Calculated properties

Formula, System, Theory, Result
CFI polymorph of SiO2 under 4 bar at 370 K, pure SF6 gas, VASP (PBE-TS), adsorption heat 43.3 kJ mol⁻¹; intracrystalline diffusion barrier 1.33 RT
ATO-type AlPO4 at 320 K and 3.5 bar, CF4 alone, VASP (rev-vdW-DF2), adsorption heat 33.5 kJ mol⁻¹